DFT results

| compound | symmetry | case | functional | calculated bandgap [eV] |
|---|---|---|---|---|
| MgHfPtZn | P4/nmm | - | HSE06 | 0.00 |
| monoclinic Sn4CuCo2Ni | C2/m | with the lattice vectors of NiAu2CuSn4 | PBEsol | 0.00 |
| trigonal ZnSnSe2 | P3m1 | 6 GPa | PBEsol+D3(BJ) | 0.00 |
| rhombohedral AlB4NSb4 | R3m | 5 GPa | HSE06 | 0.00 |